HfPt2Se3Te3 [Cm], sheet, 1 layer by EV93 (remark: doubtful) => electron affinity 3.96 eV
Pd6Cu5Ge [Immm] by r2SCAN => density of states within about 0.4 eV of the Fermi level 0.270 states/eV per atom
CuGaSn [R-3m], (11-20) surface, d_slab = 10.7 Å by r²SCAN+rVV10 => work function 4.50 eV
Ba2UNiO6 [Fm-3m] by HISS (remark: doubtful) => bulk modulus 133 GPa